(110) MgSc2Ni surface in No. 123, film 6.8 angstroms in thickness | DFT (r2SCAN) | E_surf: 1.23 J/m2
NbCo2Te3 in No. 11, V_Te^0 (next to 3 Co and 2 Nb), 24-atom supercell, elemental reference states | MACE-MPA-0 (machine-learned potential) (remark: doubtful: it includes the strain energy of another functional's geometry) | E_f: 2.58 eV
CaCu6Ge2 in No. 123 | DFT (r2SCAN) | calculated E_gap: 0.00 eV
(0001) VPd3 surface in No. 194, film 8.8 angstroms in thickness | DFT (LDA) (remark: doubtful: it includes the strain energy of another functional's geometry) | E_surf: 2.12 J/m2
AlIn5Sb6 in P31m | DFT (r2SCAN) | B0: 46 GPa
SnGe2Se2Te in No. 36 | DFT (PBEsol) | lowest zone-center optical phonon frequency (negative if imaginary): 38.58 cm^-1
Rb2PoBr6 in No. 225 | DFT (PBEsol) | Hill shear modulus: 6.20 GPa | Hill-averaged Young's modulus: 15.97 GPa | elastic stiffness c11: 18.82 GPa | elastic stiffness c12: 9.38 GPa | elastic stiffness c44: 7.44 GPa
Mg4Pd5Cu in P4/mmm, Au substituting for Pd (next to 4 Cu, 4 Mg and 6 Pd), 1 in 20 | DFT (PBEsol) | near-Fermi-level density of states (DOS, window half-width ≈ 0.4 eV): 0.308 states/eV per atom
Au2Cu13 in P-1, Li substituting for Au, 1 in 4 | hybrid DFT (HSE06) | near-Fermi-level density of states (DOS, window half-width ≈ 0.4 eV): 0.235 states/eV per atom
(10-10) MoCo5 surface in No. 189, film 15.1 angstroms in thickness | HSEsol (remark: doubtful: it includes the strain energy of another functional's geometry) | E_surf: 1.64 J/m2
CdHg4Se4Te in I-4m2 | hybrid DFT (HSE06) | calculated E_gap: 0.00 eV
RhCo in No. 164 | PET-OMat-S (machine-learned potential) | formation energy: 0.07 eV per atom